* aqueous-phase reaction of the [GeF4-F]⁻ anion with water to break the Ge-F bond, associative pathway in pure water, 3 extra explicit H2O: ωB97M-V/SMD//B3LYP-D4 (remark: this method missed its lab check) ΔEel(separated reactants → product complex) -50.3 kJ mol⁻¹
* the aqueous cleavage of the Si-Ge bond of Si(SiH3)2(OH)-GeH3 (a cluster model of SiGe) by HF, 3 further explicit waters, etchant at 1 mol/L, associative path: ωB97M-V/SMD//B3LYP-D4 (remark: this method missed its lab check) ΔEel(separated reactants → product complex) -114.0 kJ mol⁻¹
* Si–Si scission by H2O(l) at SiHF-Si in a Si(100) cluster model (edge site, H-terminated Si10 cage), associative pathway in pure water, 3 extra explicit H2O: ωB97M-V/SMD//B3LYP-D4 (remark: this method missed its lab check) ΔEel(separated reactants → product complex) -103.7 kJ mol⁻¹
* the aqueous cleavage of the Si-O bond of Si(OH)2-O in the ring Si(OH)2O(Si(OH)2O)2 (a cluster model of strained SiO2) by HF with H3O⁺, 3 further explicit waters, etchant at 1 mol/L, its parts already together, associative path: ωB97M-V/SMD//B3LYP-D4 (remark: this method missed its lab check) ΔEel(separated reactants → product complex) -84.7 kJ mol⁻¹
* Si–H bond-breaking reaction of SiH(GeH3)2–H, a cluster model for SiGe, with OH⁻(aq), extra explicit waters: 3, etchant: 1 M, mechanism: associative: ωB97M-V/SMD//B3LYP-D4 (remark: this method missed its lab check) ΔEel(separated reactants → product complex) -91.9 kJ mol⁻¹
* aqueous Ge(OH)3-OGe(OH)3 + HCl reaction (Ge–O cleavage, GeO2 cluster model), 3 extra explicit H2O, [preassociated etchant] = 1 M, associative mechanism: ωB97M-V/SMD//B3LYP-D4 (remark: this method missed its lab check) ΔEel(separated reactants → product complex) -62.0 kJ mol⁻¹
* splitting of the SiF-Si surface dimer at its Si-Si bond by HF2⁻ dissolved in water, on a nine-atom Si(100) cage with added H termination that models silicon, extra explicit waters: 3, etchant: 1 M, mechanism: associative: ωB97M-V/SMD//B3LYP-D4 (remark: this method missed its lab check) ΔEel(separated reactants → product complex) -169.2 kJ mol⁻¹
* wet-etch step in which aqueous HF2⁻ and NH4⁺ together break the Ga-N bond of the GaN model Ga(OH)2(H2O)-NHGa(OH)2(H2O), extra explicit H2O: 3, etchant: 1 mol/L, preassociated, pathway: metal binds incoming ligand first: ωB97M-V/SMD//B3LYP-D4 (remark: this method missed its lab check; includes the metal's uptake of water; the metal may hold too few waters; forms with a further bridge, which can be much lower, were left out) ΔEel(separated reactants → product complex) -107.1 kJ mol⁻¹
* acid-hydrolytic rupture of the Si–N linkage of Si(OH)3-NHSiH3 (a molecular model of silicon nitride) by H3O⁺ in aqueous media, extra explicit waters: 3, etchant: 1 M, mechanism: associative: ωB97M-V/SMD//B3LYP-D4 (remark: this method missed its lab check) ΔEel(separated reactants → product complex) -105.8 kJ mol⁻¹
* Al–O bond cleavage in AlF2(H2O)-OAl(OH)2(H2O) (a cluster model of Al2O3) by HF2⁻ in aqueous solution, 3 extra explicit H2O, [etchant] = 1 M, incoming ligand coordinates to the metal first: ωB97M-V/SMD//B3LYP-D4 (remark: this method missed its lab check; includes the metal's uptake of water; the metal may hold too few waters; forms with a further bridge, which can be much lower, were left out) ΔEel(separated reactants → product complex) -136.4 kJ mol⁻¹
* Si–Si bond-breaking reaction in H2O solution between the OH⁻ anion and an edge Si(OH)F-Si unit of the H-saturated Si10 cage representing a silicon (100) facet, extra explicit waters: 3, etchant: 1 M, mechanism: associative: ωB97M-V/SMD//B3LYP-D4 (remark: this method missed its lab check) ΔEel(separated reactants → product complex) -180.9 kJ mol⁻¹
* acid-hydrolytic rupture of the Si–N linkage of Si(OH)3-NH2 (a molecular model of silicon nitride) by H3O⁺ in aqueous media, extra explicit waters: 3, etchant: 1 M, mechanism: associative: ωB97M-V/SMD//B3LYP-D4 (remark: this method missed its lab check) ΔEel(separated reactants → product complex) -145.3 kJ mol⁻¹
* attack of two HF molecules in water that cleaves the Si–O bond of Si(OSiH3)2(OH)-OSiH3 (a molecular model of SiO2), 3 extra explicit H2O, [preassociated etchant] = 1 M, associative mechanism: ωB97M-V/SMD//B3LYP-D4 (remark: this method missed its lab check) ΔEel(separated reactants → product complex) -47.5 kJ mol⁻¹
* the aqueous cleavage of the Ge-Si bond of Ge(SiH3)(OH)2-SiH3 (a cluster model of SiGe) by F⁻, 3 further explicit waters, etchant at 1 mol/L, associative path: ωB97M-V/SMD//B3LYP-D4 (remark: this method missed its lab check) ΔEel(separated reactants → product complex) -64.9 kJ mol⁻¹
* cleavage of the Si–Si bond in the Si cluster model Si(SiH3)2(OH)-SiH3 by aqueous H2F3⁻, extra explicit waters: 3, etchant: 1 M, mechanism: associative: ωB97M-V/SMD//B3LYP-D4 (remark: this method missed its lab check) ΔEel(separated reactants → product complex) -130.9 kJ mol⁻¹
* aqueous cleavage of the Si-O bond of Si(OH)2-O in the ring Si(OH)2O(SiH2O)4 (a cluster model of SiO2) by HF2⁻, extra explicit waters: 3, etchant: 1 M, mechanism: associative: ωB97M-V/SMD//B3LYP-D4 (remark: this method missed its lab check) ΔEel(separated reactants → product complex) -60.5 kJ mol⁻¹
* attack of two HF molecules in water that cleaves the Si–O bond of Si(OH)2F-OSi(OH)3 (a molecular model of SiO2), 3 extra explicit H2O, [preassociated etchant] = 1 M, associative mechanism: ωB97M-V/SMD//B3LYP-D4 (remark: this method missed its lab check) ΔEel(separated reactants → product complex) -81.3 kJ mol⁻¹
* rupture of the Si–N linkage upon OH⁻ attack on Si(OH)3–NHSi(OH)3 (a molecular model of silicon nitride) in aqueous media, extra explicit waters: 3, etchant: 1 M, mechanism: associative: ωB97M-V/SMD//B3LYP-D4 (remark: this method missed its lab check) ΔEel(separated reactants → product complex) -145.0 kJ mol⁻¹
* aqueous-phase water attack that cleaves the Si-O bond of a low-k carbon-doped oxide model (the Si(OSiH3)(CH3)2-OSiH3 cluster), associative pathway in pure water, 3 extra explicit H2O: ωB97M-V/SMD//B3LYP-D4 (remark: this method missed its lab check) ΔEel(separated reactants → product complex) -19.7 kJ mol⁻¹
* cleavage of the Si–N bond of the silicon nitride cluster model Si(NHSiH3)3-NH2 by H2SO4 in aqueous solution, 3 extra explicit H2O, [preassociated etchant] = 1 M, associative mechanism: ωB97M-V/SMD//B3LYP-D4 (remark: this method missed its lab check) ΔEel(separated reactants → product complex) -155.4 kJ mol⁻¹
* the aqueous cleavage of the Si-Si bond of SiH2(OH)-Si(SiH3)3 (a cluster model of silicon) by HF2⁻, 3 further explicit waters, etchant at 1 mol/L, associative path: ωB97M-V/SMD//B3LYP-D4 (remark: this method missed its lab check) ΔEel(separated reactants → product complex) -161.8 kJ mol⁻¹
* aqueous Si(OSiH3)(OH)2-OSiH3 + HF reaction (Si–O cleavage, SiO2 cluster model), 1 further explicit water, etchant at 1 mol/L, associative path: ωB97M-V/SMD//B3LYP-D4 (remark: this method missed its lab check) ΔEel(separated reactants → product complex) -42.2 kJ mol⁻¹
* aqueous cleavage of the In-O bond of In(OH)2(H2O)-OGa(OH)2(H2O) (a cluster model of an oxide of In, Ga, Zn or Sn, such as IGZO or ITO) by HF2⁻, 3 extra explicit H2O, [etchant] = 1 M, incoming ligand coordinates to the metal first: ωB97M-V/SMD//B3LYP-D4 (remark: this method missed its lab check; includes the metal's uptake of water; the metal may hold too few waters; forms with a further bridge, which can be much lower, were left out) ΔEel(separated reactants → product complex) -124.9 kJ mol⁻¹
* the aqueous cleavage of the Si-O bond of Si(OH)F2-OSiH3 (a cluster model of SiO2) by HF with H3O⁺, 3 further explicit waters, etchant at 1 mol/L, its parts already together, associative path: ωB97M-V/SMD//B3LYP-D4 (remark: this method missed its lab check) ΔEel(separated reactants → product complex) -49.8 kJ mol⁻¹
* the aqueous cleavage of the Si-N bond of Si(OH)3-NHSiH3 (a cluster model of silicon nitride) by water (helped by NH4⁺), 3 further explicit waters, etchant at 1 mol/L, associative path: ωB97M-V/SMD//B3LYP-D4 (remark: this method missed its lab check) ΔEel(separated reactants → product complex) -75.9 kJ mol⁻¹
* the aqueous cleavage of the Si-C bond of SiF3-CH3 (a cluster model of a low-k organosilicate) by water (helped by ethylenediamine), 3 further explicit waters, etchant at 1 mol/L, associative path: ωB97M-V/SMD//B3LYP-D4 (remark: this method missed its lab check) ΔEel(separated reactants → product complex) -182.9 kJ mol⁻¹
* F⁻-induced Si–O bond scission in the SiO2 model cluster Si(OH)F2-OSiH3 in water, extra explicit waters: 2, etchant: 1 M, mechanism: associative: ωB97M-V/SMD//B3LYP-D4 (remark: this method missed its lab check) ΔEel(separated reactants → product complex) -89.8 kJ mol⁻¹
* Si–Si bond-breaking reaction of F⁻ with Si(GeH3)2(OH)-SiH3, a cluster model for SiGe, in water, extra explicit waters: 3, etchant: 1 M, mechanism: associative: ωB97M-V/SMD//B3LYP-D4 (remark: this method missed its lab check) ΔEel(separated reactants → product complex) -119.5 kJ mol⁻¹
* wet-etch step in which water, with the help of H3PO4(aq), cleaves the Si-O bond of Si(OH)3-OB(OH)2 (model cluster for borosilicate glass), extra explicit waters: 3, etchant: 1 M, mechanism: associative: ωB97M-V/SMD//B3LYP-D4 (remark: this method missed its lab check) ΔEel(separated reactants → product complex) -38.4 kJ mol⁻¹
* the aqueous cleavage of the Si-Si bond of SiH2-Si on an edge of a ten-atom cage cut from silicon and capped with H, as on a (100) face (a cluster model of silicon) by OH⁻, 3 further explicit waters, etchant at 1 mol/L, associative path: ωB97M-V/SMD//B3LYP-D4 (remark: this method missed its lab check) ΔEel(separated reactants → product complex) -105.2 kJ mol⁻¹
* the aqueous cleavage of the Ti-N bond of Ti(OH)3-NH2 (a cluster model of the oxidised surface of a nitride of Ti) by HF2⁻, 3 further explicit waters, etchant at 1 mol/L, a path on which the metal first binds the new group: ωB97M-V/SMD//B3LYP-D4 (remark: this method missed its lab check; includes the metal's uptake of water; the metal may hold too few waters) ΔEel(separated reactants → product complex) -132.7 kJ mol⁻¹
* the aqueous cleavage of the B-N bond of B(NH2)(OH)-NHB(NH2)2 (a cluster model of boron nitride) by F⁻, 3 further explicit waters, etchant at 1 mol/L, associative path: ωB97M-V/SMD//B3LYP-D4 (remark: this method missed its lab check) ΔEel(separated reactants → product complex) -50.3 kJ mol⁻¹